crystal  space group  system  method  result
TlCaB5O10  P21/c  (100) surface  r2SCAN  surface energy 0.85 J/m2
Be2OS  I-42d  -  HSE06  theoretical band gap 4.57 eV
Sb3 Se17 W10  Pm, No. 6  -  r2SCAN+rVV10  formation energy per atom -0.41 eV per atom
Ag1 Ga1 S3 Zn1  C222₁, No. 20  -  HSE06  theoretical band gap 2.40 eV
Ba3 In1 N3  P6₃/m, No. 176  -  HSE06  theoretical band gap 1.05 eV
H2Si2O3  R-3m  -  r2SCAN+D4  magnetic moment per atom 0.00 μB per atom
sodium hexafluorobismuthate  R-3, No. 148  -  HSEsol  formation energy per atom -2.23 eV per atom
Cd2 Hg1 K2 Te4(001)  Ibam, No. 72  -  r2SCAN  valence band maximum below the vacuum level 3.57 eV